Calculated properties

## m-ZrO2, Tc-on-Zr substitution (Tc_Zr), charge 0, spin 3/2, about C1 symmetry, nucleus: Zr with 7 O at 2.06 to 2.29 Å, 3.36 Å from the atom with the most spin
r²SCAN on HSE06 geometries results
remark: hardly checked against measurements for such a metal; the isotropic part is numerically unsure by about 3 MHz; the isotropic part lacks core polarization; in a test radical the isotropic part was over 25% off the all-electron value
isotropic ⁹¹Zr hyperfine coupling a: -4.16 MHz

## AlN, complex formed by a S-on-N substitution and a Sc-on-Al substitution (S_N–Sc_Al), charge 0, spin 1/2, about Cs symmetry, nucleus: Al with 4 N at 1.85 to 1.95 Å, 2.81 Å from the atom with the most spin
hybrid DFT (HSE06) results
remark: rough, as it's sensitive to the k-mesh; the isotropic part lacks core polarization
isotropic ²⁷Al hyperfine coupling a: 6.67 MHz
axial ²⁷Al hyperfine coupling b (A∥ = a + 2b): 0.60 MHz

## crystalline BAs (F-43m) containing 3.12 O_As impurities per hundred As sites (1.1×10²¹ cm⁻³), ordered neutral dopants, lattice constants fixed at pristine r2SCAN values, dopant site symmetry mm2, SOC neglected
LAK on r²SCAN geometries results
remark: not checked against measurements; another form is close in energy, and other methods may prefer it; one dopant per cell can't show mixed charge states
number of free carriers per dopant in the host's bands: 0.00

## rutile-type TiO2 with 1 La on the Ti sublattice and 1 Cl on the O sublattice per 16-formula-unit cell, lowest-energy config. found, stress = 0, SG P1, ideal rutile axes, a ≤ b
DFT (LDA) results
remark: not checked against measurements; the rutile cell can't hold a distortion that may lower it
lattice constant a: 4.654 Å
lattice constant b: 4.662 Å
lattice constant c: 2.988 Å
volume per formula unit: 32.35 Å³
largest deviation of a cell angle from 90°: 3.4 degrees

## clean Mo(110), Si atom (bonded to H and Cl, and to 3 Mo of the surface) of intact adsorbed SiH3Cl, surface concentration Γ = 0.89 nm⁻²
r²SCAN ΔSCF on r²SCAN+rVV10 geometries results
remark: its lab check passed, but had no case like this; at best metastable, as a reacted form is lower
core-level Si 2p3/2 binding energy (from the Fermi level, calibrated to one measured line): 100.71 eV

## Pca2_1 Hf0.5Zr0.5O2 (010) slab in vacuum (6 cation layers), polarization along c, Hf and Zr in alternating planes, 2×1 cell, clean surfaces, 2 La substituting for Hf and 1 O vacancy per 53 Å² cell, dopants in the central layers
r²SCAN+rVV10 results
remark: not checked against measurements; the doped film is only metastable
solution energy (taking up hexagonal La2O3 and giving off monoclinic HfO2): 0.080 eV per La
magnitude of the change on doping in the vacuum-level step: 0.67 eV

## monoclinic Ga2O3, complex formed by a Mg-on-Ga substitution and a S-on-O substitution (Mg_Ga–S_O), charge 0, spin 1/2, on the O site with 3 Ga at a mean 1.91 Å and the Ga site with 6 O at a mean 2.00 Å, about C1 symmetry, nucleus: S with 2 Ga at 2.21 to 2.33 Å, 1 O at 2.49 Å and 1 Mg at 2.55 Å, part of the defect and with the most spin
PBEsol on HSE06 geometries results
remark: this charge is never the stable one; the isotropic part lacks core polarization
isotropic ³³S hyperfine coupling a: 53.6 MHz
axial ³³S hyperfine coupling b (A∥ = a + 2b): 54.7 MHz

## *CHNH2 → *CHNH + *H on Mo5Si3(110) (Si-terminated)
optB88-vdW//rev-vdW-DF2 results
remark: the same calculation in rev-vdW-DF2 missed its lab check
activation barrier from the adsorbed reactant: 1.24 eV